Task: estimate the rev-vdW-DF2 result for the band of the Si-O stretch of OH bonded to Si (mixed with the motion of the slab's own bonds; bend of OH bonded to Si; the higher in wavenumber of 2 such; 6 modes per cell) at the reacting site after the step Hf-O-H* + ZrCl4 → Hf-O-ZrCl3* + HCl (earlier: HfCl4 binds at O-H and loses Cl as HCl, then H2O replaces the grafted group's Cl with OH, releasing HCl (three times)) on α-cristobalite SiO2(101) with 4.9 single silanols per nm² (1.6 nm² cell) (remark: such values missed their lab check in r2SCAN+rVV10; the product may have lower forms).
Answer: harmonic vibrational frequency (intensity-weighted average) 951 cm⁻¹

Q: What does rev-vdW-DF2 give for the band of the antisymmetric N-H stretch of NH2 bonded to Hf (2 modes per cell) at the reacting site after the step N-Hf(NH2)(NMe2)2* + NH3 → N-Hf(NH2)2(NMe2)* + HNMe2 (earlier: Hf(NMe2)4 binds at N-H and loses NMe2 as HNMe2, then NH3 replaces the grafted group's NMe2 with NH2, releasing HNMe2) on β-Si₃N₄(0001) with surface densities of 6.0 nm⁻² for NH₂ and 6.0 nm⁻² for NH (in-plane cell area of 1.5 nm²) (remark: such values missed their lab check in r2SCAN+rVV10; the product may have lower forms)?
A: The harmonic vibrational frequency (intensity-weighted average) is 3482 cm⁻¹.

Task: estimate the PBEsol result for the band of the umbrella of SiH3 bonded to Si (one mode per cell) at the reacting site after the step SiH3CH3(g) → SiH3* + CH3* (at two bonded surface atoms (bare Si and bare Si)) on Si(110) covered with hydrogen except at the reacting site (in-plane cell area of 1.3 nm²) (remark: the product may have lower forms).
Answer: harmonic wavenumber 805 cm⁻¹

Task: estimate the rev-vdW-DF2 result for the band of the rock of CH3 bonded to Si (mixed with the antisymmetric Si-C stretch of CH3 bonded to Si; the 3rd highest in wavenumber of 3 such; one mode per cell) at the reacting site after the step SiMe2(NMe2)2 → SiMe2(NMe2)* + NMe2* on pristine m-HfO₂(-111) surface (in-plane cell area of 1.3 nm²) (remark: such values missed their lab check in r2SCAN+rVV10; the product may have lower forms).
Answer: harmonic wavenumber 668 cm⁻¹

Q: What does rev-vdW-DF2 give for the band of the bend of CH bonded to two C and Ru (mixed with the skeletal bend at CH bonded to two C and Ru; the 6th highest in wavenumber of 6 such; 5 modes per cell) at the reacting site after the step RuCp2 → Ru(C5H5)* + C5H5* on Ir(111) + 1/4 ML O (fcc hollows, 2×2) (in-plane cell area of 1.0 nm²) (remark: such values missed their lab check in r2SCAN+rVV10; the product may have lower forms)?
A: The harmonic vibrational frequency (intensity-weighted average) is 790 cm⁻¹.

Task: estimate the PBEsol result for the band of the bend of OH bonded to two Al and Ru (the higher in wavenumber of 2 such; one mode per cell) at the reacting site after the step Ru(dmbd)(CO)3 → Ru(dmbd)(CO)2* + CO (dmbd = 2,3-dimethylbutadiene) on (0001)-oriented α-Al₂O₃ with a hydroxylated surface (15.3 bridging OH sites/nm²) (in-plane cell area of 1.4 nm²) (remark: such values missed their lab check in r2SCAN+rVV10; the product may have lower forms).
Answer: harmonic wavenumber 1126 cm⁻¹

Q: What does PBEsol at r²SCAN's lattice give for the (Cd_Ga–S_N) defect complex in wurtzite GaN (charge 0, Cs symmetry, local vibrational mode: the 2nd highest of 3, in a phonon gap) (remark: its lab check passed, but had no case like this)?
A: The harmonic wavenumber is 409 cm⁻¹.

Task: estimate the r²SCAN+rVV10 result for the band of the symmetric C-H stretch of CH3 bonded to Si (one mode per cell) at the reacting site before the step SiMe3* → SiMe2* + Me* (earlier: SiMe3(NMe2) dissociates at its bond to NMe2) on uncovered (0001) face of ruthenium (in-plane cell area of 1.0 nm²) (remark: such values missed their lab check in r2SCAN+rVV10).
Answer: harmonic wavenumber 2985 cm⁻¹, anharmonic frequency (Morse estimate) 2856 cm⁻¹ and harmonic wavenumber ν̃ of the deuterated analogue (D instead of H) 2143 cm⁻¹